{"compound": "CsF2", "space_group": "I4/mmm", "system": "+1.8% shear strain between [110] and [001]", "method": "r2SCAN+SOC", "mean density of states in a window of roughly ±0.2 eV centred on EF [states/eV per atom]": 0.561, "⟨vF⟩ [10⁵ m/s]": 4.152, "elastic strain energy [meV/atom]": 0.202, "shear stress [GPa]": 0.172}
{"compound": "NbZn", "space_group": "P21/m, monoclinic", "method": "r2SCAN+rVV10", "mean density of states in a window of roughly ±0.2 eV centred on EF [states/eV per atom]": 0.605}
{"compound": "Sc2HfP2", "space_group": "Immm, orthorhombic", "method": "DFT-r2SCAN", "mean density of states in a window of roughly ±0.2 eV centred on EF [states/eV per atom]": 0.582}
{"compound": "IrCu2Al", "space_group": "F-43m, cubic", "method": "AM05", "mean density of states in a window of roughly ±0.2 eV centred on EF [states/eV per atom]": 0.358, "⟨vF⟩ [10⁵ m/s]": 7.152}
{"compound": "RuPt", "space_group": "P4/mmm", "method": "vdW-DF-cx", "mean density of states in a window of roughly ±0.2 eV centred on EF [states/eV per atom]": 1.399, "⟨vF⟩ [10⁵ m/s]": 4.862}
{"compound": "CoSe", "space_group": "P63/mmc, hexagonal", "method": "r2SCAN+rVV10", "mean density of states in a window of roughly ±0.2 eV centred on EF [states/eV per atom]": 0.717, "⟨vF⟩ [10⁵ m/s]": 3.400}
{"compound": "YZrInAl", "space_group": "P4mm, tetragonal", "method": "DFT-PBEsol", "mean density of states in a window of roughly ±0.2 eV centred on EF [states/eV per atom]": 0.777, "⟨vF⟩ [10⁵ m/s]": 3.193}
{"compound": "NbMo2", "space_group": "Cmcm", "system": "at 6 GPa", "method": "HISS+SOC", "mean density of states in a window of roughly ±0.2 eV centred on EF [states/eV per atom]": 0.352}